r²SCAN on HSE06 geometries run on wurtzite GaN (space group P63mc), F on N's site next to Mn on Ga's site, charge +1, spin 5/2, about Cs symmetry finished: net spin magnetization summed over all F sites = 0.07 electrons, net spin magnetization summed over all Ga sites = 0.11 electrons, net spin magnetization summed over all Mn sites = 4.51 electrons, net spin magnetization summed over all N sites = 0.32 electrons
PBEsol on HSE06 geometries run on o-HfO₂ (space group Pca2₁, No. 29), substitutional fluorine on the oxygen site paired with substitutional magnesium on the hafnium site, charge 0, spin 1/2, on the O site with 3 Hf at a mean 2.10 Å, about C1 symmetry (remark: this charge is never the stable one; the electron may be partly the host's own) finished: net spin magnetization summed over all F sites = 0.00 electrons, net spin magnetization summed over all Hf sites = -0.02 electrons, net spin magnetization summed over all Mg sites = 0.00 electrons, net spin magnetization summed over all O sites = 1.03 electrons
DFT-HSE06 run on zircon-type ZrSiO₄, substitutional fluorine on the oxygen site, charge 0, spin 1/2, about Cs symmetry (remark: this charge is never the stable one) finished: net spin magnetization summed over all F sites = 0.06 electrons, net spin magnetization summed over all O sites = 0.18 electrons, net spin magnetization summed over all Si sites = 0.01 electrons, net spin magnetization summed over all Zr sites = 0.75 electrons
DFT-HSE06 run on C-type Y₂O₃, substitutional fluorine on the oxygen site paired with substitutional nitrogen on the oxygen site, charge -1, spin 1/2, about C1 symmetry (remark: this charge is never the stable one) finished: net spin magnetization summed over all F sites = 0.10 electrons, net spin magnetization summed over all N sites = 0.00 electrons, net spin magnetization summed over all O sites = 0.34 electrons, net spin magnetization summed over all Y sites = 0.56 electrons
PBEsol on HSE06 geometries run on monoclinic ZrO₂ (space group P2₁/c, No. 14), substitutional fluorine on the oxygen site paired with fluorine at an interstitial site, charge -1, spin 1/2, on the O site with 3 Zr at a mean 2.09 Å, about C1 symmetry finished: net spin magnetization summed over all F sites = 0.03 electrons, net spin magnetization summed over all O sites = 0.26 electrons, net spin magnetization summed over all Zr sites = 0.71 electrons